Computed values

tetragonal Ca<sub>7</sub>LaCo<sub>8</sub>N<sub>8</sub> in P-4m2, #115, double counting: fixed, bands: r2scan, kelvin: 300
functional: r2SCAN+DMFT at 300 K with a fixed double counting, paramagnetic
gap in the paramagnetic DMFT spectral function: 0.0 eV
DMFT long-time local moment along one axis in the paramagnetic state, maximum over sites: 0.73 μB
maximum root-mean-square z component of the instantaneous local moment in DMFT: 1.59 μB

cubic ScNi (211) in Pm-3m, #221, no spin
functional: DFT (r2SCAN)
E<sub>surf</sub>: 1.61 J/m2

tetragonal LiAl<sub>2</sub>PN<sub>4</sub> in I-42m, #121
functional: DFT (r2SCAN)
cell volume per atom: 9.8 Å³ per atom

rhombohedral RbBe<sub>2</sub>(BO<sub>3</sub>)F<sub>2</sub> in R32, #155
functional: DFT (r2SCAN)
net magnetization: 0.00 μB/atom